DFT results

At the revPBE level, a 2D form of CrCoS2Br2 (remark: doubtful) shows a density of states N(E) averaged over approximately E_F ± 0.2 eV of 0.195 states/eV per atom and an electron spin polarization in an energy window around E_F of 46.53 %. At the DFT (LDA) level, MnBr2 (P42/mnm) (remark: not the ground state) shows a net spin moment of 1.7 Bohr magnetons per atom. According to DFT-PBE, HgZn2Sn3P6 (P-4m2) has a volume of 24 Å^3/atom. At the DFT-PBE level, GaSc2N3 (P-3m1, #164) shows a modulus of rigidity (Hill average) of 103.7 GPa, a modulus of elasticity (Hill average) of 265.3 GPa, an elastic tensor component C11 of 392.3 GPa, an elastic tensor component C12 of 123.1 GPa and an elastic tensor component C13 of 89.52 GPa. According to DFT-PBEsol, MgCd4ZnS6 (P3m1) (+2.4% biaxial strain in the (10-10) plane, other dimensions held) has an effective mass of electrons of 0.14 m₀. At the DFT-PBEsol level, NbRuSr2O6 (I4/m, #87) (biaxial ε_∥ = -0.5%, (001) plane) shows a volume of 12 Å^3/atom. According to DFT-PBE, Ni3PtCo2Fe6 (Pm, #6) (biaxial ε_∥ = +1.2%, (001) plane) has a density of states N(E) averaged over approximately E_F ± 0.4 eV of 0.946 states/eV per atom, an electron spin polarization in an energy window around E_F of -48.18 %, a highest spin magnetic moment among all atomic sites of 2.706 μB, an energy relative to the unstrained structure of 1.664 meV atom⁻¹ and a half-trace of the in-plane stress tensor (compression negative) of 1.981 GPa. According to GLLB-SC, Ca3SiSe (Imma) (-2% biaxial strain in the (001) plane) has a calculated band gap of 1.3 eV.